GGA-PBEsol run on β-Si3N4(0001) with 6.0 NH2 and 6.0 NH per nm², band of the Si-N stretch of NH bonded to Hf and Si (one mode per cell) at the reacting site after the step N-H* + Hf(NMe2)4 → N-Hf(NMe2)3* + HNMe2, 1.5 nm² cell (remark: such values missed their lab check in r2SCAN+rVV10; the product may have lower forms) finished: harmonic vibrational frequency = 869 cm⁻¹
GGA-PBEsol run on a-SiO2 (4.1 OH/nm²), band of the symmetric C-H stretch of CH2 bonded to C and N (2 modes per cell) at the reacting site after the step O-H* + SiMe3(NEt2) → O-SiMe2(NEt2)* + CH4, 1.5 nm² cell (remark: such values missed their lab check in r2SCAN+rVV10; one small patch, and a learned potential made the glass; the product may have lower forms) finished: intensity-weighted ⟨ν̃_harm⟩ = 2931 cm⁻¹
rev-vdW-DF2 run on hydroxylated α-Al2O3(0001) (15.3 bridging OH/nm²), band of the rock of CH3 bonded to Si (mixed with the bend of OH bonded to two Al; the highest in wavenumber of 3 such; 3 modes per cell) at the reacting site before the step O-SiMe3* + TiCl4 → O-TiCl3* + SiMe3Cl (earlier: SiMe3(NMe2) binds at O-H and loses NMe2 as HNMe2), 1.4 nm² cell (remark: such values missed their lab check in r2SCAN+rVV10) finished: intensity-weighted ⟨ν̃_harm⟩ = 819 cm⁻¹
GGA-PBEsol run on bare molybdenum (110) substrate, band of the antisymmetric C-H stretch of CH3 bonded to In (2 modes per cell) at the reacting site after the step InMe3 → InMe2* + Me*, 1.1 nm² cell (remark: such values missed their lab check in r2SCAN+rVV10; the product may have lower forms) finished: intensity-weighted ⟨ν̃_harm⟩ = 3070 cm⁻¹
r²SCAN run on 3C-silicon carbide in No. 216, nearest-neighbor H_i–V_Si pair, 3C polytype, charge -1, C3v symmetry, local vibrational mode: the 2nd highest of 2, a bend or wag of H across its bond to C, 2-fold degenerate finished: harmonic frequency = 1031 cm⁻¹
rev-vdW-DF2 run on hydroxylated (-111)-oriented monoclinic HfO2 surface with 2.3 × 10¹⁴ terminal and 2.3 × 10¹⁴ bridging OH per cm², band of the bend of OH bonded to two Hf (the highest in wavenumber of 6 such; one mode per cell) at the reacting site after the step O-H* + TaCl5 → O-TaCl4* + HCl, 1.3 nm² cell (remark: such values missed their lab check in r2SCAN+rVV10; the product may have lower forms) finished: harmonic vibrational frequency = 1079 cm⁻¹
HSE06 at r²SCAN's lattice run on wurtzite gallium(III) nitride, nearest-neighbor F_i–Si_Ga pair, charge 0, Cs symmetry, local vibrational mode: the 3rd highest of 10 found about its light atoms (remark: further local modes may be missing; may lie within the host's longitudinal optical band) finished: harmonic frequency = 781 cm⁻¹
rev-vdW-DF2 run on bare ruthenium (0001) substrate, band of the symmetric Ru-C stretch of CH bonded to two C and Ru (one mode per cell) at the reacting site after the step RuCp2 → C10H9Ru* + H* (RuCp2 dissociates at a C-H bond of a ring), 1.0 nm² cell (remark: such values missed their lab check in r2SCAN+rVV10; the product may have lower forms) finished: harmonic vibrational frequency = 334 cm⁻¹
r²SCAN+rVV10 run on a-InGaZnO4 (6.9 OH/nm²), band of the torsion of OH bonded to Ga (one mode per cell) at the reacting site before the step O-H* + HfCl4 → O-HfCl3* + HCl, 1.2 nm² cell (remark: such values missed their lab check in r2SCAN+rVV10; one small patch, and a learned potential made the glass) finished: harmonic vibrational frequency = 522 cm⁻¹, harmonic vibrational frequency upon H-to-D isotopic substitution = 381 cm⁻¹
rev-vdW-DF2 run on (NH2 + H)/Si(100)-(2×1) with one pair on every dimer and all pairs oriented alike along the row, band of the Si-N stretch of NH2 bonded to Si (4 modes per cell) at the reacting site before the step N-H* + MoO2Cl2 → N-MoO2Cl* + HCl, 1.2 nm² cell finished: intensity-weighted ⟨ν̃_harm⟩ = 788 cm⁻¹
GGA-PBEsol run on Ir(111) with fcc-site O at one-quarter-monolayer coverage in a (2×2) arrangement, band of the symmetric C-H stretch of CH3 bonded to C (one mode per cell) at the reacting site after the step Ru(EtCp)2 → C14H17Ru* + H* (Ru(EtCp)2 dissociates at a C-H bond of an ethyl's CH3), 1.0 nm² cell (remark: such values missed their lab check in r2SCAN+rVV10; the product may have lower forms) finished: harmonic vibrational frequency = 2945 cm⁻¹
rev-vdW-DF2 run on bare rhodium (111) substrate, band of the symmetric C-H stretch of CH3 bonded to In (2 modes per cell) at the reacting site after the step InMe3 → InMe2* + Me*, 1.0 nm² cell (remark: such values missed their lab check in r2SCAN+rVV10; the product may have lower forms) finished: intensity-weighted ⟨ν̃_harm⟩ = 2940 cm⁻¹